{"formula": "gas-phase reaction SiCl(CH3)3 + SiH3NHSiH3 → Si(CH3)3(N(SiH3)2) + HCl", "case": "second reactant: a molecular model of an imide bridge; surface modeled: silicon nitride", "xc": "ωB97X-D3(BJ)", "entropy change of the reaction at 298 K and 1 bar [J/(mol K)]": -35.4, "ZPE contribution to the enthalpy of reaction [kJ/mol]": -8.1}
{"formula": "gas-phase abstraction Ru(CH3)Cp(CO)2 + OH → Ru(CH2)Cp(CO)2 + H2O", "xc": "ωB97X-D3(BJ)", "entropy change of the reaction at 298 K and 1 bar [J/(mol K)]": 21.3, "ZPE contribution to the enthalpy of reaction [kJ/mol]": -3.9}
{"formula": "gas-phase oxidative-addition pathway from Co(CO)3 + H2O to CoH(OH)(CO)3", "xc": "ωB97X-D3(BJ)", "entropy change of the reaction at 298 K and 1 bar [J/(mol K)]": -131.3, "ZPE contribution to the enthalpy of reaction [kJ/mol]": 2.1}
{"formula": "the gas-phase reaction HF + Si(NH2)(OSiH3)3 → NH3 + SiF(OSiH3)3", "case": "second reactant: a molecular model of an amino group on oxide; surface modeled: silicon oxynitride", "xc": "ωB97X-D3(BJ)", "entropy change of the reaction at 298 K and 1 bar [J/(mol K)]": -6.2, "ZPE contribution to the enthalpy of reaction [kJ/mol]": 5.2}
{"formula": "gas-phase protolysis Ir(acac)3 + HCl → Ir(acac)2Cl + Hacac", "case": "Hacac: acetylacetone (enol), acac: acetylacetonate", "xc": "ωB97X-D3(BJ)", "entropy change of the reaction at 298 K and 1 bar [J/(mol K)]": 62.1, "ZPE contribution to the enthalpy of reaction [kJ/mol]": 8.8}
{"formula": "the gas-phase ligand exchange Ir(acac)(CO)2 + SiH3N(CH3)2 → Ir(N(CH3)2)(CO)2 + SiH3OC(CH3)(CHC(CH3)(O))", "case": "acac: acetylacetonate", "xc": "ωB97X-D3(BJ)", "entropy change of the reaction at 298 K and 1 bar [J/(mol K)]": 12.2, "ZPE contribution to the enthalpy of reaction [kJ/mol]": -0.2}
{"formula": "gas-phase silylation reaction MoCl4 + SiH4 → Mo(SiH3)Cl3 + HCl", "xc": "ωB97X-D3(BJ)", "entropy change of the reaction at 298 K and 1 bar [J/(mol K)]": 15.4, "ZPE contribution to the enthalpy of reaction [kJ/mol]": -2.1}
{"formula": "the gas-phase insertion TiCpCl3 + SiH2 → Ti(SiH2Cl)CpCl2", "xc": "ωB97X-D3(BJ)", "entropy change of the reaction at 298 K and 1 bar [J/(mol K)]": -169.1, "ZPE contribution to the enthalpy of reaction [kJ/mol]": 16.4}
{"formula": "reaction of TaI5 with CH3OH to form Ta(CH3O)I4 and HI in the gas phase", "xc": "ωB97X-D3(BJ)", "entropy change of the reaction at 298 K and 1 bar [J/(mol K)]": 0.1, "ZPE contribution to the enthalpy of reaction [kJ/mol]": -11.1}
{"formula": "vapor-phase SiH4 addition to MoO2F2 producing Mo(SiH3O)(OH)F2", "xc": "ωB97X-D3(BJ)", "entropy change of the reaction at 298 K and 1 bar [J/(mol K)]": -97.3, "ZPE contribution to the enthalpy of reaction [kJ/mol]": 11.2}
{"formula": "gas-phase oxidative-addition pathway from IrCl(CO)3 + H2O to IrH(OH)Cl(CO)3", "xc": "ωB97X-D3(BJ)", "entropy change of the reaction at 298 K and 1 bar [J/(mol K)]": -152.5, "ZPE contribution to the enthalpy of reaction [kJ/mol]": 5.5}
{"formula": "the gas-phase abstraction In(CH3)3 + Cl → In(CH2)(CH3)2 + HCl", "xc": "ωB97X-D3(BJ)", "entropy change of the reaction at 298 K and 1 bar [J/(mol K)]": 27.3, "ZPE contribution to the enthalpy of reaction [kJ/mol]": -15.5}